With r²SCAN, we obtain for Rb2Ti3O7 (space group P21/m) an electron mass (along b) of 1.7 m_e and an electron mass (at 4° from a) of 30 m_e. With r2SCAN+rVV10, we obtain for K2PtP2 (space group Cmcm) an electron mass (along a) of 0.45 m_e, an electron mass (along c) of 2.3 m_e and an electron mass (along b) of 4.2 m_e. Calculations on hexagonal K3Nb3O12B2 (space group P-62m) with r²SCAN yield an electron mass (in the ab plane) of 0.92 m_e and an electron mass (along c) of 0.39 m_e. Calculations on orthorhombic MgLi2GeSe4 (space group Pmn21) with r²SCAN yield an electron mass (along a) of 0.42 m_e, an electron mass (along c) of 0.53 m_e and an electron mass (along b) of 2.3 m_e. Calculations on trigonal SnLuSbO6 (space group P312) with r²SCAN yield an electron mass (in the ab plane) of 0.34 m_e and an electron mass (along c) of 0.40 m_e. With r2SCAN+rVV10, we obtain for trigonal CdCaCs2Br6 (space group P-3m1) an electron mass (in the ab plane) of 0.41 m_e and an electron mass (along c) of 0.87 m_e. Calculations on Na3Cd2AuO6 (space group C2/m) with r²SCAN yield an electron mass (at 6° from [101]) of 1.0 m_e, an electron mass (along b) of 3.1 m_e and an electron mass (at 6° from [10−1]) of 5.4 m_e. Calculations on monoclinic C9H3N3 (space group P21) with r2SCAN+rVV10 yield an electron mass (along b) of 1.9 m_e, an electron mass (along c) of 2.0 m_e and an electron mass (along a) of 3.2 m_e. Calculations on triclinic C32H30N10O4S2 (space group P-1) with r2SCAN+rVV10 yield an electron mass (at 2° from [110]) of 2.2 m_e. With r²SCAN, we obtain for monoclinic Sm2LaLi3Se6 (space group C2/m) an electron mass (along b) of 0.46 m_e, an electron mass (at 9° from a) of 0.47 m_e and an electron mass (at 9° from the normal to the ab plane) of 0.52 m_e. Calculations on tetragonal CdNaKTe2 (space group I-4m2) with r2SCAN+rVV10 yield an electron mass (in the ab plane) of 0.21 m_e and an electron mass (along c) of 0.16 m_e. With r2SCAN+U, we obtain for monoclinic VMn2O5 (space group C2/c) an electron mass (at 3° from the normal to the ab plane) of 0.65 m_e, an electron mass (at 3° from a) of 1.5 m_e and an electron mass (along b) of 2.0 m_e. With r2SCAN+rVV10, we obtain for orthorhombic CuC2O4·3H2O (space group Pcca) an electron mass (along a) of 25 m_e. Calculations on AgCdCl3 (space group C2/m) with r2SCAN+rVV10 yield an electron mass (at 16° from [101]) of 0.31 m_e, an electron mass (along b) of 0.32 m_e and an electron mass (at 25° from [10−1]) of 0.42 m_e. With r2SCAN+rVV10, we obtain for trigonal RuAgCs2Cl6 (space group P-3m1) an electron mass (in the ab plane) of 2.8 m_e and an electron mass (along c) of 1.7 m_e. With r²SCAN, we obtain for rhombohedral HfNb3P6O24 (space group R3) an electron mass (in the ab plane) of 4.2 m_e and an electron mass (along c) of 5.0 m_e. Calculations on rhombohedral UFrBr6 (space group R-3m) with r2SCAN+U yield an electron mass (in the ab plane) of 3.5 m_e and an electron mass (along c) of 37 m_e. With r2SCAN+rVV10, we obtain for Na4SnTe4 (space group P212121) an electron mass (along b) of 0.76 m_e, an electron mass (along a) of 1.1 m_e and an electron mass (along c) of 1.3 m_e. Calculations on monoclinic VSn2Br6 (space group P21/c) with r2SCAN+U+rVV10 yield an electron mass (at 5° from c) of 0.28 m_e, an electron mass (at 5° from the normal to the bc plane) of 3.1 m_e and an electron mass (along b) of 3.6 m_e. With r²SCAN, we obtain for tetragonal V3Mg4LiO12 (space group I-42d) an electron mass (in the ab plane) of 7.9 m_e. With r2SCAN+U, we obtain for rhombohedral MnNiCa3O6 (space group R-3c) an electron mass (in the ab plane) of 4.1 m_e and an electron mass (along c) of 4.8 m_e. With r²SCAN, we obtain for Na5Y4Si4O16F (space group I-4) an electron mass (in the ab plane) of 0.53 m_e and an electron mass (along c) of 0.57 m_e. With r²SCAN, we obtain for orthorhombic ScLa2LiS5 (space group Cmc21) an electron mass (along a) of 0.45 m_e, an electron mass (along c) of 0.50 m_e and an electron mass (along b) of 1.2 m_e. Calculations on SnSi7N10 (space group Pc) with r²SCAN yield an electron mass (at 13° from a) of 0.63 m_e, an electron mass (along b) of 0.88 m_e and an electron mass (at 13° from the normal to the ab plane) of 1.2 m_e. Calculations on monoclinic Mo3BaO10 (space group P21/c) with r²SCAN yield an electron mass (along b) of 0.72 m_e, an electron mass (at 16° from [101]) of 4.8 m_e and an electron mass (at 26° from [10−1]) of 19 m_e. With r2SCAN+rVV10, we obtain for monoclinic EuCaBr4 (space group P2/m) an electron mass (along b) of 0.55 m_e, an electron mass (at 4° from the normal to the ab plane) of 0.75 m_e and an electron mass (at 4° from a) of 1.1 m_e. With r²SCAN, we obtain for monoclinic PdSrIO6 (space group C2) an electron mass (normal to the bc plane) of 2.7 m_e and an electron mass (along b) of 4.5 m_e. With r2SCAN+rVV10, we obtain for C4H12N2O10Se2V2 (space group P21/c) an electron mass (along b) of 7.0 m_e and an electron mass (along c) of 16 m_e. With r²SCAN, we obtain for monoclinic Cu2Ca3Si4O14 (space group C2/c) an electron mass (at 4° from c) of 5.8 m_e, an electron mass (along b) of 31 m_e and an electron mass (at 4° from the normal to the bc plane) of 41 m_e. With r²SCAN, we obtain for rhombohedral TaAlBa2O6 (space group R-3m) an electron mass (in the ab plane) of 1.2 m_e and an electron mass (along c) of 0.82 m_e. Calculations on Li7IrO6 (space group R3) with r²SCAN yield an electron mass (in the ab plane) of 34 m_e and an electron mass (along c) of 26 m_e. Calculations on trigonal K2PtO6H6 (space group P-3) with r2SCAN+rVV10 yield an electron mass (in the ab plane) of 2.0 m_e and an electron mass (along c) of 3.0 m_e.